InGaZnO₄ (amorphous, low density, 4.75 g/cm³), O atom (of a hydroxyl; neighbours Zn at 2.00 Å (which has 4 O), Ga at 2.17 Å (5 O), In at 2.17 Å (5 O); H at 0.977 Å; 0.98 Å from the defect) at interstitial H (charge -1; as a hydroxyl; nearest metals Zn at 2.3 Å, In at 2.6 Å, In at 2.7 Å, In at 2.8 Å and Ga at 2.9 Å) by HSE06 on r²SCAN geometries (remark: such values missed their lab check; a learned potential made the glass; metals trap two of the electrons, and in HSE06 such forms are almost never as stable as charge +1; includes a lasting rearrangement of the glass) → quadrupole coupling C_Q of ¹⁷O -6.28 MHz, field-gradient asymmetry η 0.32